DFT results

Sc3Ga5O12 (Pm) by r²SCAN -> net moment 0.00 μB/atom